DFT results

Compound & System & Method & Remark & log10 of the site-normalized net reaction rate in s⁻¹ at 150 °C, with competing channels neglected & log10 of the site-normalized net reaction rate in s⁻¹ at 250 °C, with competing channels neglected & log10 of the site-normalized net reaction rate in s⁻¹ at 350 °C, with competing channels neglected & log10 of the site-normalized net reaction rate in s⁻¹ at 450 °C, with competing channels neglected \\
\hline
amorphous SiO2 with 4.1 OH per nm² & reaction triazole → C2H2N3* + H* (by N-H scission, opening one of the surface's Si-O bonds; triazole = 1,2,4-triazole), 1.45 nm² cell, gas at 10 Pa & transition-state theory on ωB97M-V//r2SCAN+rVV10 & r2SCAN+rVV10 missed its lab check on sticking probabilities; one patch of a glass that a learned potential made; the product can fall back, so it assumes a further step that takes 1 s; the slab has a lower form; with estimated vibrations & -15.8 & -14.8 & -14.8 & -14.8 \\